Calculated properties

| formula | space group | method | remark | highest Γ-point phonon frequency [cm⁻¹] |
|---|---|---|---|---|
| CdPbSSe | P3m1 | MACE-MPA-0 (machine-learned potential) | without LO-TO splitting | 266 |